Formula, Space group, Method, Refractive index at 589 nm with excitons
Sr3CaO4, #215, HSE06+BSE, 1.933